DFT results

[rev-vdW-DF2] clean Ru(0001), ordered monolayer of the thiol C12H10S (R-SH → RS* + ½ H2, R = biphenyl-4-yl), 4.54 molecules per square nanometre, with 2 in the computational cell (remark: this kind of calculation missed its lab check): height of the monolayer's topmost atom above that of the uncoated surface, excluding hydrogen atoms = 10.5 Å
[rev-vdW-DF2] clean Mo(110), ordered monolayer of the amine C10H6F17N (R-NH2 → RNH2*, R = 1H,1H,2H,2H-perfluorodecyl), 2.86 molecules per square nanometre, with 1 in the computational cell (remark: this kind of calculation missed its lab check): height of the monolayer's topmost atom above that of the uncoated surface, excluding hydrogen atoms = 12.0 Å
[rev-vdW-DF2] bare Ir(111), ordered monolayer of the thiol C4H10S (R-SH → RS* + ½ H2, R = butyl), 5.24 molecules per nm², 1 per cell (remark: this kind of calculation missed its lab check): height of the monolayer's topmost atom above that of the uncoated surface, excluding hydrogen atoms = 7.1 Å
[rev-vdW-DF2] adsorbate-free monoclinic WO3(001) surface, ordered monolayer of the carboxylic acid C13H10O2 (R-COOH → RCOO* + H*, R = biphenyl-4-yl, H* on a surface anion), 1.84 molecules per square nanometre, with 1 in the computational cell (remark: this kind of calculation missed its lab check; protons moved, so the layer isn't quite the equation's product): height of the monolayer's topmost atom above that of the uncoated surface, excluding hydrogen atoms = 4.9 Å
[rev-vdW-DF2] bare monoclinic ZrO2(-111), ordered monolayer of the phosphonic acid C4H11O3P (R-PO(OH)2 → RPO3H* + H*, R = butyl, H* on a surface anion), 4.51 molecules per nm², 2 per cell (remark: this kind of calculation missed its lab check; a proton has passed between the heads, so the equation gives their average form): height of the monolayer's topmost atom above that of the uncoated surface, excluding hydrogen atoms = 7.3 Å
[rev-vdW-DF2] clean W(110), ordered monolayer of the alkyne C20H38 (R-C≡CH → RCC* + ½ H2, R = octadecyl), 4.04 molecules per square nanometre, with 2 in the computational cell (remark: this kind of calculation missed its lab check): height of the monolayer's topmost atom above that of the uncoated surface, excluding hydrogen atoms = 18.0 Å
[rev-vdW-DF2] bare Cu(100), ordered monolayer of the phosphonic acid C2H7O3P (R-PO(OH)2 → RPO3H* + ½ H2, R = ethyl), 4.51 molecules per nm², 2 per cell (remark: this kind of calculation missed its lab check): height of the monolayer's topmost atom above that of the uncoated surface, excluding hydrogen atoms = 5.0 Å
[rev-vdW-DF2] clean Cu2O(111) surface, ordered monolayer of the carboxylic acid C13H26O2 (R-COOH → RCOO* + H*, R = dodecyl, H* on a surface anion), 3.23 molecules per square nanometre, with 1 in the computational cell (remark: this kind of calculation missed its lab check; a non-stoichiometric surface may be more stable; protons moved, so the layer isn't quite the equation's product; includes a rearrangement of the surface): height of the monolayer's topmost atom above that of the uncoated surface, excluding hydrogen atoms = 11.8 Å
[rev-vdW-DF2] adsorbate-free monoclinic HfO2(001) surface, ordered monolayer of the carboxylic acid C12H24O2 (R-COOH → RCOO* + H*, R = undecyl, H* on a surface anion), 3.79 molecules per square nanometre, with 1 in the computational cell (remark: this kind of calculation missed its lab check; includes a rearrangement of the surface): height of the monolayer's topmost atom above that of the uncoated surface, excluding hydrogen atoms = 10.9 Å
[rev-vdW-DF2] clean TiN(100) surface, ordered monolayer of the carboxylic acid C11H5F17O2 (R-COOH → RCOO* + ½ H2, R = 1H,1H,2H,2H-perfluorodecyl), 3.74 molecules per square nanometre, with 2 in the computational cell (remark: this kind of calculation missed its lab check): height of the monolayer's topmost atom above that of the uncoated surface, excluding hydrogen atoms = 15.3 Å
[rev-vdW-DF2] H–Ge(100)-2×1 (two H per dimer, one on each Ge), ordered monolayer of the alkyne C12H5F17 (Ge-H* + R-C≡CH → Ge-CH=CHR*, R = 1H,1H,2H,2H-perfluorodecyl), 3.13 molecules per square nanometre, with 2 in the computational cell (remark: this kind of calculation missed its lab check): height of the monolayer's topmost atom above that of the uncoated surface, excluding hydrogen atoms = 13.5 Å
[rev-vdW-DF2] β-phase Si3N4(0001) (areal densities: OH 6.0 nm⁻², NH 6.0 nm⁻²), ordered monolayer of the silanetriol C6H8O3Si (O-H* + R-Si(OH)3 → O-Si(OH)2R* + H2O, R = phenyl), 2 molecules per square nanometre, with 1 in the computational cell (remark: this kind of calculation missed its lab check; the silanes aren't cross-linked): height of the monolayer's topmost atom above that of the uncoated surface, excluding hydrogen atoms = 4.0 Å
[rev-vdW-DF2] clean Ta(110), ordered monolayer of the phosphonic acid C8H19O3P (R-PO(OH)2 → RPO3H* + ½ H2, R = octyl), 3.72 molecules per square nanometre, with 2 in the computational cell (remark: this kind of calculation missed its lab check): height of the monolayer's topmost atom above that of the uncoated surface, excluding hydrogen atoms = 10.0 Å
[rev-vdW-DF2] bare Ag(111), ordered monolayer of the thiol C4H10S (R-SH → RS* + ½ H2, R = butyl), 3.97 molecules per nm², 2 per cell (remark: this kind of calculation missed its lab check; without the metal adatoms that real thiolates bind): height of the monolayer's topmost atom above that of the uncoated surface, excluding hydrogen atoms = 5.8 Å
[rev-vdW-DF2] bare α-Al2O3(0001), ordered monolayer of the amine C8H19N (R-NH2 → RNH2*, R = octyl), 2.56 molecules per nm², 1 per cell (remark: this kind of calculation missed its lab check): height of the monolayer's topmost atom above that of the uncoated surface, excluding hydrogen atoms = 6.6 Å
[rev-vdW-DF2] clean Rh(111), ordered monolayer of the thiol C12H26S (R-SH → RS* + ½ H2, R = dodecyl), 5.36 molecules per square nanometre, with 1 in the computational cell (remark: this kind of calculation missed its lab check): height of the monolayer's topmost atom above that of the uncoated surface, excluding hydrogen atoms = 17.3 Å